According to PBEsol+DMFT, NiTe (R-3m, #166) has a largest lasting moment of a d shell in the paramagnet of 0.086 μB, a largest instantaneous moment of a d shell of 1.009 μB and a mass enhancement of the quasiparticles of 1.327.

According to DFT-PBEsol, AlIn2P2As (I-4m2, #119) (remark: doubtful) has a mean electronic relative permittivity of 11.42, a mean lattice thermal conductivity at 300 K of 18.80 W/(m K), a lattice thermal conductivity across the c axis at 300 K of 21.73 W/(m K), a mean lattice thermal conductivity at 300 K with a single isotope of each element of 18.83 W/(m K) and a long-wavelength refractive index (mean over directions) of 3.379.